Simulation summary

formula	symmetry	case	functional	remark	result
β-Ga2O3	C2/m	Mo on Ga's site, charge +1, spin 1, on the Ga site with 6 O at a mean 2.00 Å, about C1 symmetry, nucleus: Ga with 4 O at 1.82 to 1.87 Å, 3.4 Å from the atom with the most spin	PBEsol on HSE06 geometries	the sign means little, as η is near 1	⁶⁹Ga quadrupole coupling constant -22.2 MHz
wurtzite GaN	-	(Mn_Ga–V_N) defect complex, charge 0, spin 5/2, about Cs symmetry, nucleus: Ga with 4 N at 1.91 to 1.96 Å, 3.19 Å from the atom with the most spin, mean of 2 alike	DD-PBE0 on HSE06 geometries	-	⁶⁹Ga quadrupole coupling constant -9.48 MHz; net spin within the atom's Voronoi cell 0.010 electrons